compound; symmetry; system; method; remark; electronic DOS in a window of about ±0.4 eV centered on the Fermi energy [states/eV per atom]
Y₂PdAu₃Ga₄; P4̄m2, no. 115; -; r²SCAN; -; 0.435
Ca₂Au₃Ga₄Al; C222, no. 21; Ge incorporated on the Ga sublattice (site 2 of 3), substitution level 1/12; r²SCAN; -; 0.374
Nb2Ru3Ni3Al4; P1; neutral Ru-on-Ni antisite (site 2 of 3), 36-atom cell; GGA-PBEsol; doubtful: it relaxed to a cell whose proportions differ from the given one's by over 8%; 0.543
cubic perovskite BaMoO₃; -; -; HSEsol; -; 0.277
Zr4RuN2; Cmcm; Ti substituting for Zr (next to 2 N and 2 Ru), 1 in 16; r²SCAN; -; 0.454
Mg₄IrRh₃; R3̄m, no. 166; Cd incorporated on the Mg sublattice (next to 3 Ir and 5 Rh), substitution level 1/16; GGA-PBEsol; -; 0.823
In₃AlP₂Sb₂; Pm, no. 6; Se incorporated on the P sublattice (next to 1 Al and 3 In), substitution level 1/8; GGA-PBEsol; -; 0.195
CaPdIn₅; P4/mmm, no. 123; neutral In antisite on the Ca site, simulation box of 28 atoms; HSE; -; 0.330
Nb2RhCo; P4/mmm; neutral Co vacancy, 32-atom cell; HSE; -; 0.778
Sc₂HfIr₉; P4/mmm, no. 123; -; GAM; -; 0.916
Ti₇GaN₂; Fm3̄m, no. 225; O incorporated on the N sublattice, substitution level 1/8; r²SCAN; doubtful: the average over energy may be far from the value at the Fermi level itself, and can even change the other way; 0.818
Ti5V3C4; Cm; neutral C vacancy (site 4 of 4), 36-atom cell; HSE; -; 0.514
Ta₂Co; I4/mcm, no. 140; Pb incorporated on the Ta sublattice, with 25% lead; r²SCAN; -; 0.766
SrAgIn2; Cmcm; -; EV93; -; 0.390
Ti3Nb13; Amm2; Hf substituting for Nb (site 2 of 7), 3.85% Hf; GGA-PBEsol; -; 1.486
Y₆Al₂N; Fm3̄m, no. 225; neutral N vacancy, simulation box of 36 atoms; HISS; -; 0.722
TiMo₂Al; F4̄3m, no. 216; -; rev-vdW-DF2; -; 0.919
A15 Nb₃Sn; -; Hf incorporated on the Nb sublattice, substitution level 1/24; OFR2; -; 1.155
MgIn₂Bi; P4/mmm, no. 123; Ge incorporated on the In sublattice, substitution level 1/16; HSE; doubtful; 0.382
Zr₆NO; R3̄, no. 148; -; HSEsol; -; 0.456
YHf₂N₃; C2/m, no. 12; B incorporated on the N sublattice (site 1 of 2), substitution level 1/15; HSE; -; 0.183
4Hc-TaSe2; P63mc; C substituting for Se (site 1 of 4), 1 in 24; HSE06+D3(BJ); -; 0.503
B8 AlP; -; neutral P vacancy, simulation box of 48 atoms; HSE; -; 0.101
Sr₃Ca₅; Cmmm, no. 65; -; r²SCAN+rVV10; -; 1.109
Sr₂Pt₃Al₄Ge; P4̄m2, no. 115; -; MS-PBEl; -; 0.476
MgZnGa; P6̄m2, no. 187; In incorporated on the Zn sublattice, substitution level 1/12; MS-PBEl; -; 0.277
HfRe3S4Te4; R3m; neutral S vacancy (next to 1 Hf and 2 Re), 24-atom cell; HSE; -; 0.376
SrPtZn; P4/nmm, no. 129; neutral Sr vacancy, simulation box of 24 atoms; r²SCAN+SOC; -; 0.334
Sc₄ZnPt₇; P1, no. 1; small pair separation; r²SCAN; -; 0.337
Y₈Pt₃PSe₄; R3̄m, no. 166; neutral Pt interstitial, simulation box of 32 atoms; r²SCAN; -; 0.550
Ti₂NbAl₉; I4/mmm, no. 139; neutral Ti vacancy, simulation box of 48 atoms; HSE; -; 0.260
Ti₂Ag; I4/mmm, no. 139; Pb incorporated on the Ag sublattice, substitution level 1/9; r²SCAN; -; 0.813